| Compound | Case | Theory | Remark | ²⁹Si A-tensor principal component of least magnitude [MHz] | ²⁹Si A-tensor principal component of second-largest magnitude [MHz] | ²⁹Si A-tensor eigenvalue of greatest magnitude [MHz] |
|---|---|---|---|---|---|---|
| c-silicon | vanadium interstitial complexed with a substitutional gold impurity, charge 0, spin 1, about C3v symmetry, nucleus: Si with 3 Si at 2.34 to 2.41 Å, 1 Au at 2.44 Å and 1 V at 2.74 Å, 2.74 Å from the atom with the most spin, mean of 3 alike | HSE06 | the isotropic part lacks core polarization | 27.2 | 30.0 | 40.0 |
| 4H-silicon carbide | silicon-site vacancy complexed with vanadium on the silicon site, 4H polytype, charge -1, spin 1, on the hexagonal site of Si and the quasi-cubic site of Si, about Cs symmetry, nucleus: Si with 4 C at 1.83 to 1.91 Å, 3.68 Å from the atom with the most spin, mean of 2 alike | HSE06 | the isotropic part lacks core polarization | 11.8 | 13.2 | 13.8 |